Computed values

With r2SCAN+rVV10 with HSE06 band edges, we obtain for the rhombohedral KTbS$_{2}$(10-14)/trigonal MgCl$_{2}$(0001) heterojunction (remark: 4f levels left out) a VBO (KTbS$_{2}$ relative to MgCl$_{2}$) of 3.84 eV and a CBO (KTbS$_{2}$ relative to MgCl$_{2}$) of -0.0259 eV.
Calculations on the cubic BaTe(100)/cubic Ca$_{3}$SnO(100) heterojunction with r2SCAN+rVV10 with HSE06 band edges yield a VBO (BaTe relative to Ca$_{3}$SnO) of -2.39 eV and a CBO (BaTe relative to Ca$_{3}$SnO) of -0.586 eV.
Calculations on the rosiaite-type PbSb$_{2}$O$_{6}$(10-11)/rhombohedral Al$_{2}$O$_{3}$(01-12) heterojunction with r2SCAN+rVV10 with HSE06 band edges yield a VBO (PbSb$_{2}$O$_{6}$ relative to Al$_{2}$O$_{3}$) of 1.30 eV and a CBO (PbSb$_{2}$O$_{6}$ relative to Al$_{2}$O$_{3}$) of -3.69 eV.
Calculations on the MoSi2-type OsAl$_{2}$(110)/cubic Ge(111) heterojunction with r2SCAN+rVV10 with HSE06 band edges yield a VBO (OsAl$_{2}$ relative to Ge) of -0.355 eV and a CBO (OsAl$_{2}$ relative to Ge) of 0.00810 eV.
With r2SCAN+rVV10 with HSE06 band edges, we obtain for the orthorhombic InI(001)/orthorhombic SnS(100) heterojunction a VBO (InI relative to SnS) of 0.0387 eV and a CBO (InI relative to SnS) of 0.226 eV.
Calculations on the tetragonal AlInAs$_{2}$(100) [zincblende (110)]/rhombohedral KNdS$_{2}$(10-14) heterojunction with r2SCAN+rVV10 with HSE06 band edges (remark: 4f levels left out) yield a VBO (AlInAs$_{2}$ relative to KNdS$_{2}$) of 1.69 eV and a CBO (AlInAs$_{2}$ relative to KNdS$_{2}$) of 0.0116 eV.
Calculations on I-42d CaGeN2(100) on P3221 SiO2(10-10) with r2SCAN+rVV10 with HSE06 band edges yield a VBO (CaGeN$_{2}$ relative to SiO$_{2}$) of 2.40 eV and a CBO (CaGeN$_{2}$ relative to SiO$_{2}$) of -1.46 eV.
Calculations on the tetragonal AlInAs$_{2}$(100) [zincblende (110)]/orthorhombic Ba$_{2}$ZnAs$_{2}$(010) heterojunction, lattice match 3 with r2SCAN+rVV10 with HSE06 band edges yield a VBO (AlInAs$_{2}$ relative to Ba$_{2}$ZnAs$_{2}$) of -0.0652 eV and a CBO (AlInAs$_{2}$ relative to Ba$_{2}$ZnAs$_{2}$) of 0.216 eV.
With r2SCAN+rVV10 with HSE06 band edges, we obtain for I4/mmm Ca2ZnN2(001) on Fm-3m MgS(100) a VBO (Ca$_{2}$ZnN$_{2}$ relative to MgS) of 0.0530 eV and a CBO (Ca$_{2}$ZnN$_{2}$ relative to MgS) of -2.18 eV.
Calculations on R-3m SrNiF6(11-20) on C2/m Ga2O3(100) with r2SCAN+rVV10 with HSE06 band edges yield a VBO (SrNiF$_{6}$ relative to Ga$_{2}$O$_{3}$) of -2.34 eV and a CBO (SrNiF$_{6}$ relative to Ga$_{2}$O$_{3}$) of -2.67 eV.
With r2SCAN+rVV10 with HSE06 band edges, we obtain for Cmcm SnSe(010) on I4/mmm XeF2(101) a VBO (SnSe relative to XeF$_{2}$) of 1.40 eV and a CBO (SnSe relative to XeF$_{2}$) of -1.99 eV.
With r2SCAN+rVV10 with HSE06 band edges, we obtain for the orthorhombic GeS(001)/cubic InP(110) heterojunction a VBO (GeS relative to InP) of 0.304 eV and a CBO (GeS relative to InP) of 0.611 eV.
Calculations on I41/amd NbBO4(100) on Fd-3m Ge(110) with r2SCAN+rVV10 with HSE06 band edges yield a VBO (NbBO$_{4}$ relative to Ge) of -3.79 eV and a CBO (NbBO$_{4}$ relative to Ge) of -0.159 eV.
Calculations on the stannite Cu$_{2}$CdGeTe$_{4}$(001)/rock-salt MgO(100) heterojunction, lattice match 2 with r2SCAN+rVV10 with HSE06 band edges yield a VBO (Cu$_{2}$CdGeTe$_{4}$ relative to MgO) of 2.80 eV and a CBO (Cu$_{2}$CdGeTe$_{4}$ relative to MgO) of -3.36 eV.
With r2SCAN+rVV10 with HSE06 band edges, we obtain for the cubic GeTe(100)/tetragonal Ba$_{2}$HfS$_{4}$(001) heterojunction a VBO (GeTe relative to Ba$_{2}$HfS$_{4}$) of 1.98 eV and a CBO (GeTe relative to Ba$_{2}$HfS$_{4}$) of 0.638 eV.
With r2SCAN+rVV10 with HSE06 band edges, we obtain for the cubic RbI(110)/trigonal SnSe$_{2}$(0001) heterojunction a VBO (RbI relative to SnSe$_{2}$) of 0.135 eV and a CBO (RbI relative to SnSe$_{2}$) of 3.47 eV.
Calculations on the tetragonal RbAgO(101)/tetragonal SnO$_{2}$(101) heterojunction, lattice match 2 with r2SCAN+rVV10 with HSE06 band edges yield a VBO (RbAgO relative to SnO$_{2}$) of 2.14 eV and a CBO (RbAgO relative to SnO$_{2}$) of 2.17 eV.
With r2SCAN+rVV10 with HSE06 band edges, we obtain for the trigonal Cs$_{2}$PtC$_{2}$(10-10)/hexagonal MnTe(10-12) heterojunction a VBO (Cs$_{2}$PtC$_{2}$ relative to MnTe) of 0.987 eV and a CBO (Cs$_{2}$PtC$_{2}$ relative to MnTe) of 1.44 eV.
Calculations on the cubic Rb$_{2}$PbCl$_{6}$(110)/orthorhombic GeS(001) heterojunction with r2SCAN+rVV10 with HSE06 band edges yield a VBO (Rb$_{2}$PbCl$_{6}$ relative to GeS) of -2.16 eV and a CBO (Rb$_{2}$PbCl$_{6}$ relative to GeS) of -1.57 eV.
With r2SCAN+rVV10 with HSE06 band edges, we obtain for the rhombohedral YOF(0001)/trigonal Pd$_{3}$P$_{2}$S$_{8}$(0001) heterojunction a VBO (YOF relative to Pd$_{3}$P$_{2}$S$_{8}$) of -0.233 eV and a CBO (YOF relative to Pd$_{3}$P$_{2}$S$_{8}$) of 3.90 eV.
Calculations on the cubic K$_{2}$O(110)/cubic Dy$_{2}$O$_{3}$(110) heterojunction with r2SCAN+rVV10 with HSE06 band edges (remark: 4f levels left out) yield a VBO (K$_{2}$O relative to Dy$_{2}$O$_{3}$) of 1.47 eV and a CBO (K$_{2}$O relative to Dy$_{2}$O$_{3}$) of -0.807 eV.
Calculations on P63/mmc CuScO2(10-10) on Fd-3m Si(111), fit 2 with r2SCAN+rVV10 with HSE06 band edges yield a VBO (CuScO$_{2}$ relative to Si) of -1.39 eV and a CBO (CuScO$_{2}$ relative to Si) of 1.15 eV.
With r2SCAN+rVV10 with HSE06 band edges, we obtain for the cubic GaSb(100)/orthorhombic BaTiO$_{3}$(100) heterojunction a VBO (GaSb relative to BaTiO$_{3}$) of 3.63 eV and a CBO (GaSb relative to BaTiO$_{3}$) of 0.729 eV.
Calculations on the cubic BaO(100)/tetragonal BaTiO$_{3}$(100) heterojunction with r2SCAN+rVV10 with HSE06 band edges yield a VBO (BaO relative to BaTiO$_{3}$) of 0.102 eV and a CBO (BaO relative to BaTiO$_{3}$) of 0.0441 eV.
Calculations on the InSe(0001) (P6$_{3}$/mmc)/trigonal CaZn$_{2}$P$_{2}$(0001) heterojunction with r2SCAN+rVV10 with HSE06 band edges yield a VBO (InSe relative to CaZn$_{2}$P$_{2}$) of -1.41 eV and a CBO (InSe relative to CaZn$_{2}$P$_{2}$) of -1.78 eV.
With r2SCAN+rVV10 with HSE06 band edges, we obtain for the orthorhombic BaCO$_{3}$(100)/hexagonal MoTe$_{2}$(0001) heterojunction, lattice match 2 a VBO (BaCO$_{3}$ relative to MoTe$_{2}$) of -1.73 eV and a CBO (BaCO$_{3}$ relative to MoTe$_{2}$) of 3.33 eV.
Calculations on P-3m1 BaMg2Sb2(0001) on F-43m GaAs(100), fit 3 with r2SCAN+rVV10 with HSE06 band edges yield a VBO (BaMg$_{2}$Sb$_{2}$ relative to GaAs) of -0.248 eV and a CBO (BaMg$_{2}$Sb$_{2}$ relative to GaAs) of -0.388 eV.
Calculations on the SiC(100) (F-43m)/cubic LaN(100) heterojunction with r2SCAN+rVV10 with HSE06 band edges yield a VBO (SiC relative to LaN) of -0.536 eV and a CBO (SiC relative to LaN) of 1.05 eV.
With r2SCAN+rVV10 with HSE06 band edges, we obtain for the β-In$_{2}$S$_{3}$(001)/tetragonal BaSrTi$_{2}$O$_{6}$(110) [perovskite (100)] heterojunction a VBO (In$_{2}$S$_{3}$ relative to BaSrTi$_{2}$O$_{6}$) of 1.24 eV and a CBO (In$_{2}$S$_{3}$ relative to BaSrTi$_{2}$O$_{6}$) of -0.132 eV.
With r2SCAN+rVV10 with HSE06 band edges, we obtain for the rhombohedral MgPdF$_{6}$(0001)/α-AlAsO$_{4}$(0001) heterojunction a VBO (MgPdF$_{6}$ relative to AlAsO$_{4}$) of -2.10 eV and a CBO (MgPdF$_{6}$ relative to AlAsO$_{4}$) of -4.10 eV.
With r2SCAN+rVV10 with HSE06 band edges, we obtain for Pnma BaCu2Se2(001) on P-421m BaTe3(101) a VBO (BaCu$_{2}$Se$_{2}$ relative to BaTe$_{3}$) of 0.0733 eV and a CBO (BaCu$_{2}$Se$_{2}$ relative to BaTe$_{3}$) of 0.380 eV.
With r2SCAN+rVV10 with HSE06 band edges, we obtain for the cubic RuSi(100)/cubic Si(111) heterojunction, lattice match 2 a VBO (RuSi relative to Si) of 0.515 eV and a CBO (RuSi relative to Si) of 0.0960 eV.